DFT results

| Compound | Symmetry | Case | Functional | Result | experiment |
|---|---|---|---|---|---|
| YAgMnO4 | Pbcm | - | PBE+U | unit-cell parameter a 12.50 Å; lattice parameter b 5.381 Å; c 5.230 Å | - |
| Sr2ZrRuO6 | I4/m | +2.4% biaxial strain in the (001) plane | r²SCAN | unit-cell parameter a 5.803 Å; c 8.008 Å; density ρ 5.709 g/cm^3; mean nearest-neighbour (NN) spacing 2.141 Å; distance from oxygen to the closest atom in its first coordination shell 1.956 Å; maximum first-shell bond length around oxygen 2.108 Å | - |
| cesium potassium platinum fluoride (CsKPtF6) | F-43m, No. 216 | - | PBEsol | unit-cell parameter a 8.705 Å; density ρ 4.844 g/cm^3; mean nearest-neighbour (NN) spacing 2.204 Å; distance from fluorine to the closest atom in its first coordination shell 1.952 Å; maximum first-shell bond length around fluorine 1.952 Å | - |
| Si8C7Ge | Pm, No. 6 | - | r²SCAN | unit-cell parameter a 5.539 Å; lattice parameter b 3.137 Å; c 10.63 Å; density ρ 3.479 g/cm^3; mean nearest-neighbour (NN) spacing 1.909 Å; β angle of the conventional unit cell 99.88 degrees | - |
| scandium aluminum oxide (ScAlO3) | I4/mcm, No. 140 | at 4 GPa | PBEsol | unit-cell parameter a 5.064 Å; c 7.145 Å; density ρ 4.348 g/cm^3; mean nearest-neighbour (NN) spacing 1.899 Å; distance from aluminum to the closest atom in its first coordination shell 1.786 Å; maximum first-shell bond length around aluminum 1.873 Å | ScAlO3 (perovskite, Pnma) at ambient pressure: density = 4.28 g/cm³ |
| GeSi3O8 | P2/m, No. 10 | -1% biaxial strain in the (001) plane | PBE | unit-cell parameter a 4.248 Å; lattice parameter b 2.719 Å; c 8.689 Å; density ρ 4.713 g/cm^3; mean nearest-neighbour (NN) spacing 1.795 Å; distance from silicon to the closest atom in its first coordination shell 1.772 Å | - |
| In2PbGeO4 | P-3m1, No. 164 | at 4 GPa | LDA | unit-cell parameter a 3.089 Å; c 14.38 Å; density ρ 8.018 g/cm^3; mean nearest-neighbour (NN) spacing 2.073 Å; average distance from the In site to its 2 nearest neighbors 2.406 Å | - |
| In8TeSSe6 | P3m1, No. 156 | - | r2SCAN+rVV10 | unit-cell parameter a 4.037 Å; c 33.90 Å; density ρ 5.387 g/cm^3; mean nearest-neighbour (NN) spacing 2.654 Å | - |